Calculated properties

* Ca2ZnNiRu (Cm): LDA (remark: doubtful: it includes the strain energy of another functional's geometry) energy of mixing from Ca2ZnNi2 and Ca2ZnRu2 in the Immm structure 56.32 meV/atom